Crystal; System; Theory; Remark; Isotropic ¹⁷O hyperfine coupling [MHz]; Principal ¹⁷O hyperfine value (smallest in size) [MHz]; Principal ¹⁷O hyperfine value (middle in size) [MHz]; Principal ¹⁷O hyperfine value (largest in size) [MHz]
a-InGaZnO (In:Ga:Zn = 1:1:4); "O atom (neighbours Ga at 1.87 Å (which has 3 O), Zn at 2.02 Å (4 O), Zn at 2.03 Å (4 O), In at 2.16 Å (5 O); 2.84 Å from the defect) at an O vacancy holding one H (charge 0; as H on metal; the missing O was bonded to 1 Ga and 2 Zn; nearest metals Ga at 1.8 Å, Zn at 1.9 Å, Zn at 2.1 Å, Zn at 3.2 Å and Zn at 3.2 Å)"; r²SCAN; "not checked against measurements; a learned potential made the glass; this form is never the stable one in HSE06"; -40.3; -32.1; -32.3; -56.6
low-density a-InGaZnO4 (ρ = 5.24 g/cm³); "O atom (neighbours Ga at 1.96 Å (which has 3 O), In at 2.15 Å (5 O), In at 2.29 Å (6 O), In at 2.33 Å (6 O); 3.37 Å from the defect) at an O vacancy holding one H (charge 0; as H on metal; the missing O was bonded to 2 Ga and 1 Zn; nearest metals Ga at 1.8 Å, Ga at 2.0 Å, Zn at 2.3 Å, In at 3.4 Å and In at 3.9 Å)"; HSE06 on r2SCAN geometries; "not checked against measurements; a learned potential made the glass; it may ionize in a larger cell; this form is never the stable one in HSE06"; -87.0; -75.0; -75.0; -112
a-InGaZnO (In:Ga:Zn = 2:3:1); "O atom (neighbours Ga at 1.86 Å (which has 4 O), Ga at 1.87 Å (4 O), Ga at 1.88 Å (3 O); 3.61 Å from the defect) at an O vacancy holding one H (charge 0; as H on metal; the missing O was bonded to 1 In, 1 Ga and 1 Zn; nearest metals In at 1.9 Å, Zn at 2.1 Å, Ga at 2.3 Å, In at 3.3 Å and In at 3.4 Å)"; r²SCAN; "not checked against measurements; a learned potential made the glass; it may ionize in a larger cell; this form is never the stable one in HSE06"; -53.3; -45.3; -45.6; -69.0
a-InGaZnO (In:Ga:Zn = 3:1:2); "O atom (neighbours Ga at 1.85 Å (which has 4 O), Zn at 1.90 Å (4 O), Zn at 2.00 Å (4 O); 2.37 Å from the defect) at interstitial H (charge 0; as H on metal; nearest metals Zn at 1.9 Å, In at 2.0 Å, Ga at 2.6 Å, In at 2.9 Å and Zn at 3.0 Å)"; HSE06 on r2SCAN geometries; "a learned potential made the glass; the structure isn't a minimum in HSE06; this form is never the stable one in HSE06"; -18.1; -0.6; -0.6; -53.0